## orthorhombic KNaTe (space group No. 62)
r2SCAN+rVV10 results
phonon mean-free-path at a normalised accumulated thermal conductivity of 0.5 at 300 K (Peierls–Boltzmann equation, r²SCAN): 20.7 nm
isotropic average of the lattice thermal conductivity tensor at 300 K without isotopic disorder (phonon Boltzmann equation, r2SCAN meta-GGA): 1.37 W/m-K
four-phonon contribution to the total scattering rate of heat-carrying phonons at 300 K (BTE, r2SCAN): 10 %
largest principal value of the r2SCAN BTE lattice thermal conductivity tensor at 300 K: 1.56 W/m-K

## trigonal La2O2Se (space group No. 164), temperature: 300
r²SCAN results
phonon mean-free-path at a normalised accumulated thermal conductivity of 0.5 at 300 K (Peierls–Boltzmann equation, r²SCAN): 41.7 nm

## arsenopyrite-type RuSbTe (space group P21/c), temperature: 300
r²SCAN results
phonon mean-free-path at a normalised accumulated thermal conductivity of 0.5 at 300 K (Peierls–Boltzmann equation, r²SCAN): 88.0 nm

## trigonal Mg2In2SeS4 (space group No. 164)
r2SCAN+rVV10 results
phonon mean-free-path at a normalised accumulated thermal conductivity of 0.5 at 300 K (Peierls–Boltzmann equation, r²SCAN): 41.4 nm
isotropic average of the lattice thermal conductivity tensor at 300 K without isotopic disorder (phonon Boltzmann equation, r2SCAN meta-GGA): 6.59 W/m-K
four-phonon contribution to the total scattering rate of heat-carrying phonons at 300 K (BTE, r2SCAN): 10 %
lattice thermal conductivity along the most conductive direction at 300 K (dispersion-corrected r2SCAN): 9.0 W/m-K

## monoclinic ordered Cs0.5Rb0.5PdTe2 (space group No. 13)
r2SCAN+rVV10 results
phonon mean-free-path at a normalised accumulated thermal conductivity of 0.5 at 300 K (Peierls–Boltzmann equation, r²SCAN): 8.8 nm
isotropic average of the lattice thermal conductivity tensor at 300 K without isotopic disorder (phonon Boltzmann equation, r2SCAN meta-GGA): 0.32 W/m-K
four-phonon contribution to the total scattering rate of heat-carrying phonons at 300 K (BTE, r2SCAN): 12 %
largest principal value of the r2SCAN BTE lattice thermal conductivity tensor at 300 K: 0.43 W/m-K

## monoclinic Li2UO4 (space group No. 12), temperature: 300
r²SCAN results
phonon mean-free-path at a normalised accumulated thermal conductivity of 0.5 at 300 K (Peierls–Boltzmann equation, r²SCAN): 47.8 nm

## PtSiSb (space group P21/c), temperature: 300
r²SCAN results
phonon mean-free-path at a normalised accumulated thermal conductivity of 0.5 at 300 K (Peierls–Boltzmann equation, r²SCAN): 134.9 nm